DFT results

Calculations on near-interfacial V_O in an amorphous Y2O3/SiO2 bilayer, both layers amorphous (1.3 Å into the amorphous Y2O3 from interface 1, total charge 0, reaction: among the atoms of the O vacancy + H2, a step that breaks Y-O, Y-H, Y-O and Y-H and forms Y-H, Y-O, Y-H and Y-H) with RPBE (remark: one path at one site in one model; an end point may not be fully relaxed; the path dips below its end; not checked against measurements) yield an energy change from the isolated neutral site and gaseous H2 to the final state of -1.24 eV.